Task: estimate the HSE06 ΔSCF on r2SCAN+rVV10 geometries result for a Mo atom (bonded to O and 4 Cl, and to O of the surface) of intact adsorbed MoOCl4 on (001)-oriented anatase TiO$_2$ after surface hydroxylation (4.7 × 10¹⁴ terminal OH groups/cm²) (0.78 nm⁻² coverage) (remark: its lab check passed, but had no case like this; the real surface's full reconstruction is left out; its calibration, in a metal, may not carry over; less sure, as electrons probably drifted into a level that the hole pulls down; functionals disagree widely; less sure for a transition metal in a compound).
Answer: binding energy E$_b$ of the molybdenum 3d5/2 level with respect to the vacuum level of the surface without adsorbates (calibrated to one measured line) 239.55 eV

Task: estimate the RPBE ΔSCF on r2SCAN+rVV10 geometries result for a surface Mo atom (bonded to 10 Mo, and to O of the adsorbate; 0.1 Å above the adsorbate-free surface's top heavy atom; one of 2 alike) beside intact adsorbed tBuOH on bare Mo(110) slab (0.89 nm⁻² coverage) (remark: its lab check passed, but had no case like this).
Answer: Mo 3d5/2 binding energy (referenced to the Fermi level, calibrated to one measured line) 227.77 eV and Mo 3d5/2 core-level shift with respect to the substrate line -0.12 eV